Calculated properties

We ran transition-state theory on rev-vdW-DF2//r2SCAN+rVV10 on the reaction O-Si(SiCl3)Cl2* + glycol → O-Si(SiCl3)Cl(OCH2CH2OH)* + HCl (co-reactant's ligand exchange; following O-H* + Si2Cl6 → O-Si(SiCl3)Cl2* + HCl; the grafted Si is bonded to one O of the surface; SiCl3 = trichlorosilyl) on low-cristobalite SiO2(101) carrying 4.9 single (Q³) SiOH groups per 100 Å² (1.63 nm² supercell) (remark: r2SCAN+rVV10 missed its lab check on barriers; a higher saddle may lie on the way) and found that its log10 of the reaction rate per free site (s⁻¹) from the gas phase at 1 Torr and 100 °C is 4.4, its log10 of the reaction rate per free site (s⁻¹) from the gas phase at 1 Torr and 200 °C is 3.1, its log10 of the reaction rate per free site (s⁻¹) from the gas phase at 1 Torr and 300 °C is 2.3, its log10 of the reaction rate per free site (s⁻¹) from the gas phase at 1 Torr and 400 °C is 1.7, its log10(k/s⁻¹) from the adsorbed state at 100 °C is 5.7 and its log10(k/s⁻¹) from the adsorbed state at 200 °C is 7.1.